Calculated properties

Cu8P (100) surface (No. 139), 11.3 Å film | r2SCAN meta-GGA | average nearest-neighbour interatomic distance 2.432 Å | height difference between the highest and lowest nuclei in the film 9.955 Å | shortest interatomic distance d_min 2.282 Å